Calculated properties

Calculations on the formation of CH* and an adsorbed hydrogen atom from CH2* on silicon-terminated C49-type TiSi2(021) (Miller indices for a < c < b) with RPBE//rev-vdW-DF2 (remark: not checked against measurements) yield a reaction energy E_rxn, non-interacting separate adsorbates of -0.23 eV.
Calculations on a C atom (in C2H5S; bonded to 2 H, C and S) of reacted EtSH (split into C2H5S (on Si) and H (on Si)) on bare Si(100), with buckled dimers (p(2×2)) (coverage 0.85 per nm²) with r2SCAN on r2SCAN+rVV10 geometries (remark: other products may be lower) yield a ground-state Bader charge of C of -0.06 e, a final-state partial charge on C from Bader analysis, including the charge of the core hole of -1.06 e and a number of electrons gained by the adsorbate on core-hole formation from Bader analysis, which overestimates the charge transfer of 0.25.
With detailed balance with unit sticking on r2SCAN+rVV10//rev-vdW-DF2, we obtain for AlH2(Me-amd) on Al/Rh-terminated RhAl(110) (Me-amd: N,N'-dimethylacetamidinate) (remark: the same calculation in rev-vdW-DF2 missed its lab check on binding energies) a log₁₀ of the desorption rate coefficient in s⁻¹ at 200 °C of -23.3, a log₁₀ of the desorption rate coefficient in s⁻¹ at 300 °C of -16.3 and a log₁₀ of the desorption rate coefficient in s⁻¹ at 400 °C of -11.3.
With HSE06 on r2SCAN geometries, we obtain for an O atom (bonded to 2 In and 1 Ga; 2.86 Å from the defect) at an O vacancy (charge 0; the missing O was bonded to 2 Ga and 1 Zn; nearest metals Ga at 1.1 Å, Zn at 2.1 Å, Ga at 2.8 Å, Ga at 3.0 Å and Ga at 3.2 Å) in amorphous-phase InGaZnO4 (remark: such values missed their lab check; a learned potential made the glass) a C_Q (e²qQ/h) of ¹⁷O of 5.48 MHz.
With r2SCAN-D4/SMD//B3LYP-D4, we obtain for the Si-C bond-breaking step in wet etching of low-k SiCOH (modeled by the Si(CH3)2(OH)-CH3 cluster) by HF in water (3 additional explicit H₂O, etchant at 1 mol L⁻¹, alternative pathway (direct, no adduct) rather than the lowest found) (remark: this method missed its lab check) a largest free energy barrier at 25 °C measured from the reactants or any preceding minimum of 167.9 kJ mol⁻¹.
With GGA-PBEsol, we obtain for a 180° wall with an (110) wall plane in the polar o-phase (Pca2_1) of Hf0.75Zr0.25O2 (a twin that exchanges a and b, by the operation (b,a,-c), cations ordered with one Zr in each 12-atom cell) (remark: not checked against measurements) a domain wall energy density of 505.7 mJ/m², an energy barrier for collective wall migration by one step (O remains in its cation tetrahedron) of 85.0 mJ/m² and a ΔP across the domain wall with O confined to its cation tetrahedron of 108.8 μC/cm2.
Calculations on wz-AlN:Ca,Ti with 8.33% Ca and 8.33% Ti as percentages of all cation sites ((0001) film, -3% biaxial strain, one Al40Ca4Ti4N48 SQS, single-domain) with r2SCAN+rVV10 yield a clamped-ion piezoelectric stress constant e33 of -0.65 C/m², an ionic contribution to the piezoelectric coefficient e33 of 1.69 C/m² and a clamped-ion elastic constant C33 of 475 GPa.
With HSE, we obtain for a vacant sulfur site in free-standing monolayer WS2 (2H polytype) with both in-plane lattice constants expanded by 4% (remark: not checked against measurements) a neutral defect formation energy (α-sulfur reference) of 3.70 eV, a formation energy in charge state 0 with the chemical potentials at the W-rich limit of 2.41 eV and a formation energy in charge state 0 with the chemical potentials at the S-rich limit of 3.70 eV.
Calculations on the reaction Al(CH3)2Cl2* → Al(CH3)Cl2* + CH3* on Al/Co-terminated CoAl(110) with RPBE//rev-vdW-DF2 (remark: a bond is so stretched that an adsorbate may be little more than its pieces; a pose with a barely broken bond is lower; the barrier may be too low, as DFT didn't follow the whole path; no saddle, as the path falls straight to the products) yield an energy of the highest point on the proposed path relative to the adsorbed reactant of 0.30 eV.
With r2SCAN+rVV10, we obtain for the reaction ethanedithiol → C2H5S2* + H* (by S-H scission; ethanedithiol = 1,2-ethanedithiol) on amorphous HfO2 with 6.7×10¹⁴ OH/cm² (1.19 nm² surface unit cell) (remark: this method missed its lab check on barriers; one patch of a glass that a learned potential made) an E_a from the adsorbed state of 0.30 eV and a ΔE_TS (vs. separated reactants) of -0.89 eV.
Calculations on RuSi(110) (CsCl prototype, Ru/Si termination) with O on one Si site 4.2 Å deep (structural relaxation displaces oxygen from the site) with BEEF-vdW on rescaled rev-vdW-DF2 geometries (remark: the same calculation in rev-vdW-DF2 missed its lab check on pure metals) yield a formation energy of substitutional O on the Si site relative to H2O(g) − H2(g) and Si(s) of 3.62 eV.
With r2SCAN+rVV10 + transition-state theory with a kT/h prefactor, we obtain for an interfacial Si dangling bond (O₂Si back-bonds) at the Si(001)/SiO2 interface, structural model 2 (0.9 Å into the amorphous SiO2 from interface 1, total charge 0, reaction: Si-H + HCl → Si-Cl + H2) (remark: one path at one site in one model; not checked against measurements) a log10 of the ZPE-corrected forward rate constant in s⁻¹ at 125 °C of -4.2, a log10 of the ZPE-corrected forward rate constant in s⁻¹ at 400 °C of 3.0, a log10(k_reverse [s⁻¹]) at 125 °C, incl. ZPE of -4.0 and a log10(k_reverse [s⁻¹]) at 400 °C, incl. ZPE of 3.1.